At the r2SCAN+U+rVV10 level, Cu2 O5 Sr2 (#33) shows a theoretical density of 4.91 g cm⁻³ and a formation energy ΔEcp relative to the most competing phases of 37 meV/atom. At the DFT (r2SCAN) level, Hf3 N1 Zr1 (#8) shows a magnetic moment per atom of 0.00 μB per atom. At the hybrid DFT (HSE06) level, Li2MgH4 (Cmmm) shows a calculated minimum direct energy gap of 5.06 eV. At the r2SCAN+U level, Al1 Mo1 O7 V1 (#62) shows a theoretical density of 3.38 g cm⁻³ and a formation energy ΔEcp relative to the most competing phases of 0 meV/atom. At the DFT (r2SCAN) level, B13C2 (R-3m) shows a theoretical density of 2.46 g cm⁻³, a formation energy ΔEcp relative to the most competing phases of -8 meV/atom, an atomization energy per atom of 6.45 eV atom⁻¹ and a density of states at the Fermi level of 0.22 per eV per atom. In the lab, B6.5C (alloy, R-3m) shows a density of 2.44 g/cm³ (X-ray). At the DFT (r2SCAN) level, the (0001) surface of Ga2 N1 Ti6 (#164) shows a specific surface energy of 2.00 J m⁻². At the the RPA on formation and cohesion (on r2SCAN's orbitals) level, Al1 Cd1 La1 (#12) shows a random-phase-approximation (RPA) formation energy of -0.438 eV atom⁻¹. At the DFT (r2SCAN) level, ScMnPt2 (P4/mmm) shows an incompressibility of 164 GPa.